{"formula": "CdCaC2O6", "sg": "#148", "xc": "PBEsol", "crystal density [g cm⁻³]": 3.823, "mean NN distance [Å]": 1.500, "unit-cell edge length a [Å]": 4.987, "unit-cell parameter c [Å]": 16.49, "Ca–neighbour distance averaged over the 6 closest atoms [Å]": 2.342, "Cd–neighbour distance averaged over the 6 closest atoms [Å]": 2.305}